DFT results

ZrNi2Ga, (110)-oriented slab, around 8 angstroms thick, outermost gallium swapped out for germanium / MVS / work function Φ: 3.78 eV
MoPt3Cu2(101) (P4/mmm, no. 123), 5.3 Å thick film / r2SCAN+SOC / work function Φ: 5.24 eV